| Compound | Symmetry | Method | Remark | Result |
|---|---|---|---|---|
| CaMn(SeO4)2 | I-4m2 | r2SCAN+U | - | highest lattice vibrational frequency 959 cm⁻¹; highest zone-center longitudinal optical phonon frequency 958 cm⁻¹; average phonon frequency ⟨ω⟩ 381 cm⁻¹; first-moment Debye temperature 730 K; maximum phonon gap 331 cm⁻¹; E_ZPE 70.8 meV per atom |
| BaSnTe2 | P21/c | r2SCAN+rVV10 | - | highest lattice vibrational frequency 158 cm⁻¹; highest zone-center longitudinal optical phonon frequency 158 cm⁻¹; average phonon frequency ⟨ω⟩ 86 cm⁻¹; first-moment Debye temperature 165 K; maximum phonon gap 0 cm⁻¹; E_ZPE 16.0 meV per atom |
| chalcopyrite GaSb0.5As0.5 | - | r2SCAN+rVV10 | - | highest lattice vibrational frequency 270 cm⁻¹; highest zone-center longitudinal optical phonon frequency 270 cm⁻¹; average phonon frequency ⟨ω⟩ 164 cm⁻¹; first-moment Debye temperature 315 K; maximum phonon gap 8 cm⁻¹; E_ZPE 30.5 meV per atom |
| GdPS | Pnma | DFT-r2SCAN | may be too low, without LO-TO splitting | highest lattice vibrational frequency 429 cm⁻¹ |
| ScFe4Al8 | I4/mmm | DFT-r2SCAN | - | highest lattice vibrational frequency 442 cm⁻¹; average phonon frequency ⟨ω⟩ 257 cm⁻¹; first-moment Debye temperature 494 K; maximum phonon gap 0 cm⁻¹; E_ZPE 47.9 meV per atom; specific heat at constant volume at 298 K 0.585 J/(g K) |
| PbZr3O8 | I-42m | DFT-r2SCAN | - | highest lattice vibrational frequency 704 cm⁻¹; highest zone-center longitudinal optical phonon frequency 702 cm⁻¹; average phonon frequency ⟨ω⟩ 347 cm⁻¹; first-moment Debye temperature 666 K; maximum phonon gap 0 cm⁻¹; E_ZPE 64.6 meV per atom |
| SrScAsH2 | Cmcm | DFT-r2SCAN | may be too low, without LO-TO splitting | highest lattice vibrational frequency 1232 cm⁻¹ |
| LiNO2·H2O | P21/c | r2SCAN+rVV10 | - | highest lattice vibrational frequency 3472 cm⁻¹; highest zone-center longitudinal optical phonon frequency 3472 cm⁻¹; average phonon frequency ⟨ω⟩ 821 cm⁻¹; first-moment Debye temperature 1576 K; maximum phonon gap 1598 cm⁻¹; E_ZPE 152.7 meV per atom |
| Cu2ZnSiTe2S2 | Fmm2 | DFT-r2SCAN | - | highest lattice vibrational frequency 444 cm⁻¹; highest zone-center longitudinal optical phonon frequency 444 cm⁻¹; average phonon frequency ⟨ω⟩ 183 cm⁻¹; first-moment Debye temperature 351 K; maximum phonon gap 73 cm⁻¹; E_ZPE 34.0 meV per atom |
| Mg2MnTe3 | Cc | r2SCAN+rVV10 | - | highest lattice vibrational frequency 279 cm⁻¹; highest zone-center longitudinal optical phonon frequency 278 cm⁻¹; average phonon frequency ⟨ω⟩ 149 cm⁻¹; first-moment Debye temperature 286 K; maximum phonon gap 60 cm⁻¹; E_ZPE 27.7 meV per atom |
| SnTeSe3 | P63mc | r2SCAN+rVV10 | has imaginary modes; may be too low, without LO-TO splitting | highest lattice vibrational frequency 211 cm⁻¹ |
| ordered ZnSiAs1.5P0.5 | C2 | DFT-r2SCAN | - | highest lattice vibrational frequency 470 cm⁻¹; highest zone-center longitudinal optical phonon frequency 470 cm⁻¹; average phonon frequency ⟨ω⟩ 233 cm⁻¹; first-moment Debye temperature 447 K; maximum phonon gap 53 cm⁻¹; E_ZPE 43.3 meV per atom |
| Bi2NiO6 | Pnnm | r2SCAN+U | may be too low, without LO-TO splitting | highest lattice vibrational frequency 620 cm⁻¹ |
| BaS4O13 | C2/c | DFT-r2SCAN | - | highest lattice vibrational frequency 1440 cm⁻¹; highest zone-center longitudinal optical phonon frequency 1440 cm⁻¹; average phonon frequency ⟨ω⟩ 517 cm⁻¹; first-moment Debye temperature 991 K; maximum phonon gap 123 cm⁻¹; E_ZPE 96.1 meV per atom |
| Ba2SrBiO6 | P21/c | DFT-r2SCAN | may be too low, without LO-TO splitting | highest lattice vibrational frequency 602 cm⁻¹ |
| Cu2HgSiTe3S | Cm | r2SCAN+rVV10 | - | highest lattice vibrational frequency 467 cm⁻¹; highest zone-center longitudinal optical phonon frequency 467 cm⁻¹; average phonon frequency ⟨ω⟩ 154 cm⁻¹; first-moment Debye temperature 296 K; maximum phonon gap 96 cm⁻¹; E_ZPE 28.7 meV per atom |